Crystal	System	Theory	Remark	Result
an isolated pair of neutral Mo and Tc atoms	lowest electronic state found, relative to the separate atoms	scalar-relativistic ωB97M-V	not checked against measurements	potential energy of interaction with the atoms 0.7 Å apart 877.9 eV; potential energy of interaction with the atoms 0.8 Å apart 519.4 eV; potential energy of interaction with the atoms 0.9 Å apart 302.6 eV; potential energy of interaction with the atoms 1 Å apart 176.7 eV; potential energy of interaction with the atoms 1.1 Å apart 103.4 eV; potential energy of interaction with the atoms 1.2 Å apart 59.77 eV
isolated neutral Tc–Cd atom pair	lowest-lying state found, measured from the free-atom dissociation limit	scalar-relativistic LDA	not checked against measurements	potential energy of interaction with the atoms 0.35 Å apart 8200.7 eV; potential energy of interaction with the atoms 0.4 Å apart 5617.7 eV; potential energy of interaction with the atoms 0.45 Å apart 4003.0 eV; potential energy of interaction with the atoms 0.5 Å apart 2956.5 eV; potential energy of interaction with the atoms 0.6 Å apart 1692.2 eV; potential energy of interaction with the atoms 0.7 Å apart 982.9 eV
isolated neutral H–Rh atom pair	lowest-lying state found, measured from the free-atom dissociation limit	scalar-relativistic CCSD(T)	not checked against measurements	potential energy of interaction with the atoms 0.05 Å apart 8504.7 eV; potential energy of interaction with the atoms 0.07 Å apart 5316.3 eV; potential energy of interaction with the atoms 0.1 Å apart 3100.7 eV; potential energy of interaction with the atoms 0.125 Å apart 2144.3 eV; potential energy of interaction with the atoms 0.15 Å apart 1554.7 eV; potential energy of interaction with the atoms 0.2 Å apart 910.6 eV
an isolated pair of neutral Ne and Si atoms	lowest electronic state found, relative to the separate atoms	scalar-relativistic ωB97M-V	not checked against measurements	potential energy of interaction with the atoms 0.8 Å apart 86.31 eV; potential energy of interaction with the atoms 0.9 Å apart 50.66 eV; potential energy of interaction with the atoms 1 Å apart 30.39 eV; potential energy of interaction with the atoms 1.1 Å apart 18.70 eV; potential energy of interaction with the atoms 1.2 Å apart 11.83 eV; potential energy of interaction with the atoms 1.3 Å apart 7.700 eV
isolated neutral K–La atom pair	lowest-lying state found, measured from the free-atom dissociation limit	scalar-relativistic CCSD(T)	not checked against measurements	potential energy of interaction with the atoms 1.6 Å apart 23.81 eV; potential energy of interaction with the atoms 1.8 Å apart 12.80 eV; potential energy of interaction with the atoms 2 Å apart 6.642 eV; potential energy of interaction with the atoms 2.2 Å apart 3.345 eV; potential energy of interaction with the atoms 2.4 Å apart 1.641 eV; potential energy of interaction with the atoms 2.6 Å apart 0.757 eV
isolated neutral Ti–Ru atom pair	lowest-lying state found, measured from the free-atom dissociation limit	scalar-relativistic Hartree-Fock	not checked against measurements	potential energy of interaction with the atoms 0.25 Å apart 9988.9 eV; potential energy of interaction with the atoms 0.3 Å apart 6652.0 eV; potential energy of interaction with the atoms 0.35 Å apart 4448.7 eV; potential energy of interaction with the atoms 0.4 Å apart 3100.1 eV; potential energy of interaction with the atoms 0.45 Å apart 2231.4 eV; potential energy of interaction with the atoms 0.5 Å apart 1642.0 eV
an isolated pair of neutral Co and Ir atoms	lowest electronic state found, relative to the separate atoms	scalar-relativistic ωB97M-V	not checked against measurements	potential energy of interaction with the atoms 0.8 Å apart 409.4 eV; potential energy of interaction with the atoms 0.9 Å apart 237.5 eV
an isolated pair of neutral K and Ca atoms	lowest electronic state found, relative to the separate atoms	scalar-relativistic MP2	not checked against measurements	potential energy of interaction with the atoms 3 Å apart 0.782 eV; potential energy of interaction with the atoms 3.25 Å apart 0.415 eV; potential energy of interaction with the atoms 3.5 Å apart 0.198 eV; potential energy of interaction with the atoms 3.75 Å apart 0.086 eV
isolated neutral K–Sb atom pair	lowest-lying state found, measured from the free-atom dissociation limit	scalar-relativistic CCSD(T)	not checked against measurements	potential energy of interaction with the atoms 0.6 Å apart 1010.5 eV; potential energy of interaction with the atoms 0.7 Å apart 598.9 eV; potential energy of interaction with the atoms 0.8 Å apart 375.2 eV; potential energy of interaction with the atoms 0.9 Å apart 247.8 eV; potential energy of interaction with the atoms 1 Å apart 168.7 eV; potential energy of interaction with the atoms 1.1 Å apart 116.6 eV
isolated neutral Zr–Ag atom pair	lowest-lying state found, measured from the free-atom dissociation limit	scalar-relativistic CCSD(T)	not checked against measurements	potential energy of interaction with the atoms 0.4 Å apart 5305.9 eV; potential energy of interaction with the atoms 0.45 Å apart 3742.2 eV; potential energy of interaction with the atoms 0.5 Å apart 2727.7 eV; potential energy of interaction with the atoms 0.6 Å apart 1560.7 eV; potential energy of interaction with the atoms 0.7 Å apart 932.2 eV; potential energy of interaction with the atoms 0.8 Å apart 552.8 eV
isolated neutral N–In atom pair	lowest-lying state found, measured from the free-atom dissociation limit	scalar-relativistic MP2	not checked against measurements	potential energy of interaction with the atoms 1 Å apart 51.87 eV; potential energy of interaction with the atoms 1.1 Å apart 31.99 eV; potential energy of interaction with the atoms 1.2 Å apart 19.24 eV; potential energy of interaction with the atoms 1.3 Å apart 11.04 eV; potential energy of interaction with the atoms 1.4 Å apart 5.869 eV; potential energy of interaction with the atoms 1.5 Å apart 2.769 eV
an isolated pair of neutral B and Sr atoms	lowest electronic state found, relative to the separate atoms	scalar-relativistic CCSD(T)	not checked against measurements	potential energy of interaction with the atoms 0.4 Å apart 828.3 eV; potential energy of interaction with the atoms 0.45 Å apart 602.3 eV; potential energy of interaction with the atoms 0.5 Å apart 448.8 eV; potential energy of interaction with the atoms 0.6 Å apart 266.7 eV; potential energy of interaction with the atoms 0.7 Å apart 168.6 eV; potential energy of interaction with the atoms 0.8 Å apart 108.3 eV
isolated neutral Zr–I atom pair	lowest-lying state found, measured from the free-atom dissociation limit	scalar-relativistic PBE0	not checked against measurements	potential energy of interaction with the atoms 2.4 Å apart -3.042 eV
an isolated pair of neutral B and Se atoms	lowest electronic state found, relative to the separate atoms	scalar-relativistic ωB97M-V	not checked against measurements	potential energy of interaction with the atoms 0.1 Å apart 11782.1 eV; potential energy of interaction with the atoms 0.125 Å apart 8150.2 eV; potential energy of interaction with the atoms 0.15 Å apart 5881.2 eV; potential energy of interaction with the atoms 0.2 Å apart 3350.3 eV; potential energy of interaction with the atoms 0.25 Å apart 2106.1 eV; potential energy of interaction with the atoms 0.3 Å apart 1431.2 eV
isolated neutral C–Se atom pair	lowest-lying state found, measured from the free-atom dissociation limit	scalar-relativistic r2SCAN	not checked against measurements	potential energy of interaction with the atoms 0.9 Å apart 56.56 eV; potential energy of interaction with the atoms 1 Å apart 31.70 eV; potential energy of interaction with the atoms 1.1 Å apart 15.75 eV; potential energy of interaction with the atoms 1.2 Å apart 5.832 eV; potential energy of interaction with the atoms 1.3 Å apart -0.110 eV; potential energy of interaction with the atoms 1.4 Å apart -3.496 eV
isolated neutral Mg–Cl atom pair	lowest-lying state found, measured from the free-atom dissociation limit	scalar-relativistic MP2	not checked against measurements	potential energy of interaction with the atoms 1.5 Å apart 5.113 eV; potential energy of interaction with the atoms 1.6 Å apart 1.761 eV; potential energy of interaction with the atoms 1.8 Å apart -1.868 eV; potential energy of interaction with the atoms 2 Å apart -3.220 eV
isolated neutral N–Ne atom pair	lowest-lying state found, measured from the free-atom dissociation limit	scalar-relativistic LDA	not checked against measurements	potential energy of interaction with the atoms 0.7 Å apart 59.23 eV; potential energy of interaction with the atoms 0.8 Å apart 34.29 eV; potential energy of interaction with the atoms 0.9 Å apart 20.77 eV; potential energy of interaction with the atoms 1 Å apart 13.29 eV; potential energy of interaction with the atoms 1.1 Å apart 9.018 eV; potential energy of interaction with the atoms 1.2 Å apart 6.478 eV
isolated neutral Zr–Sb atom pair	lowest-lying state found, measured from the free-atom dissociation limit	scalar-relativistic Hartree-Fock	not checked against measurements	potential energy of interaction with the atoms 2.4 Å apart 0.508 eV
isolated neutral Mn–Cu atom pair	lowest-lying state found, measured from the free-atom dissociation limit	scalar-relativistic PBE0	not checked against measurements	potential energy of interaction with the atoms 0.25 Å apart 7799.2 eV; potential energy of interaction with the atoms 0.3 Å apart 5039.6 eV; potential energy of interaction with the atoms 0.35 Å apart 3439.0 eV; potential energy of interaction with the atoms 0.4 Å apart 2430.7 eV; potential energy of interaction with the atoms 0.45 Å apart 1671.7 eV; potential energy of interaction with the atoms 0.5 Å apart 1168.0 eV
isolated neutral Cl–Sn atom pair	lowest-lying state found, measured from the free-atom dissociation limit	scalar-relativistic MP2	not checked against measurements; less sure, as one determinant describes the pair poorly	potential energy of interaction with the atoms 0.5 Å apart 1547.1 eV
isolated neutral Zn–I atom pair	lowest-lying state found, measured from the free-atom dissociation limit	scalar-relativistic MP2	not checked against measurements	potential energy of interaction with the atoms 0.7 Å apart 754.4 eV; potential energy of interaction with the atoms 0.8 Å apart 457.9 eV; potential energy of interaction with the atoms 0.9 Å apart 277.5 eV; potential energy of interaction with the atoms 1 Å apart 170.0 eV; potential energy of interaction with the atoms 1.1 Å apart 106.3 eV; potential energy of interaction with the atoms 1.2 Å apart 67.78 eV
isolated neutral Sn–Tl atom pair	lowest-lying state found, measured from the free-atom dissociation limit	scalar-relativistic PBE0	not checked against measurements; lacks spin-orbit coupling, which matters here	potential energy of interaction with the atoms 1.2 Å apart 145.1 eV; potential energy of interaction with the atoms 1.3 Å apart 93.78 eV; potential energy of interaction with the atoms 1.4 Å apart 60.81 eV; potential energy of interaction with the atoms 1.5 Å apart 39.53 eV; potential energy of interaction with the atoms 1.6 Å apart 25.65 eV; potential energy of interaction with the atoms 1.8 Å apart 10.46 eV
an isolated pair of neutral N and Ag atoms	lowest electronic state found, relative to the separate atoms	scalar-relativistic MP2	not checked against measurements	potential energy of interaction with the atoms 0.45 Å apart 917.6 eV; potential energy of interaction with the atoms 0.5 Å apart 681.9 eV; potential energy of interaction with the atoms 0.6 Å apart 374.1 eV; potential energy of interaction with the atoms 0.7 Å apart 208.5 eV; potential energy of interaction with the atoms 0.8 Å apart 120.5 eV; potential energy of interaction with the atoms 0.9 Å apart 71.98 eV
isolated neutral Cl–Ge atom pair	lowest-lying state found, measured from the free-atom dissociation limit	scalar-relativistic LDA	not checked against measurements	potential energy of interaction with the atoms 1.8 Å apart -3.329 eV; potential energy of interaction with the atoms 2 Å apart -4.714 eV
isolated neutral He–As atom pair	lowest-lying state found, measured from the free-atom dissociation limit	scalar-relativistic MP2	not checked against measurements	potential energy of interaction with the atoms 0.3 Å apart 553.8 eV; potential energy of interaction with the atoms 0.35 Å apart 384.5 eV; potential energy of interaction with the atoms 0.4 Å apart 279.2 eV; potential energy of interaction with the atoms 0.45 Å apart 209.3 eV; potential energy of interaction with the atoms 0.5 Å apart 159.8 eV; potential energy of interaction with the atoms 0.6 Å apart 94.97 eV
isolated neutral Be–Ne atom pair	lowest-lying state found, measured from the free-atom dissociation limit	scalar-relativistic ωB97M-V	not checked against measurements	potential energy of interaction with the atoms 0.25 Å apart 639.3 eV; potential energy of interaction with the atoms 0.3 Å apart 440.6 eV; potential energy of interaction with the atoms 0.35 Å apart 323.2 eV; potential energy of interaction with the atoms 0.4 Å apart 248.1 eV; potential energy of interaction with the atoms 0.45 Å apart 191.2 eV; potential energy of interaction with the atoms 0.5 Å apart 144.9 eV
an isolated pair of neutral P and I atoms	lowest electronic state found, relative to the separate atoms	scalar-relativistic PBE0	not checked against measurements	potential energy of interaction with the atoms 2 Å apart -1.004 eV; potential energy of interaction with the atoms 2.2 Å apart -2.347 eV
isolated neutral Sn–Ir atom pair	lowest-lying state found, measured from the free-atom dissociation limit	scalar-relativistic MP2	not checked against measurements; lacks spin-orbit coupling, which matters here	potential energy of interaction with the atoms 1.1 Å apart 195.1 eV; potential energy of interaction with the atoms 1.2 Å apart 125.4 eV; potential energy of interaction with the atoms 1.3 Å apart 80.46 eV; potential energy of interaction with the atoms 1.4 Å apart 50.24 eV; potential energy of interaction with the atoms 1.5 Å apart 30.50 eV; potential energy of interaction with the atoms 1.6 Å apart 17.70 eV
isolated neutral Se–Ba atom pair	lowest-lying state found, measured from the free-atom dissociation limit	scalar-relativistic CCSD(T)	not checked against measurements	potential energy of interaction with the atoms 2.2 Å apart -1.300 eV; potential energy of interaction with the atoms 2.4 Å apart -2.965 eV
isolated neutral Os–Pt atom pair	lowest-lying state found, measured from the free-atom dissociation limit	scalar-relativistic r2SCAN	not checked against measurements; lacks spin-orbit coupling, which matters here	potential energy of interaction with the atoms 1.1 Å apart 188.5 eV; potential energy of interaction with the atoms 1.2 Å apart 114.8 eV; potential energy of interaction with the atoms 1.3 Å apart 69.17 eV; potential energy of interaction with the atoms 1.4 Å apart 41.00 eV; potential energy of interaction with the atoms 1.5 Å apart 23.60 eV; potential energy of interaction with the atoms 1.6 Å apart 12.89 eV
an isolated pair of neutral Cd and Cs atoms	lowest electronic state found, relative to the separate atoms	scalar-relativistic MP2	not checked against measurements	potential energy of interaction with the atoms 1.6 Å apart 29.31 eV; potential energy of interaction with the atoms 1.8 Å apart 15.33 eV; potential energy of interaction with the atoms 2 Å apart 8.493 eV; potential energy of interaction with the atoms 2.2 Å apart 4.954 eV; potential energy of interaction with the atoms 2.4 Å apart 3.007 eV; potential energy of interaction with the atoms 2.6 Å apart 1.866 eV
isolated neutral B–Hf atom pair	lowest-lying state found, measured from the free-atom dissociation limit	scalar-relativistic MP2	not checked against measurements	potential energy of interaction with the atoms 0.5 Å apart 559.6 eV; potential energy of interaction with the atoms 0.6 Å apart 313.6 eV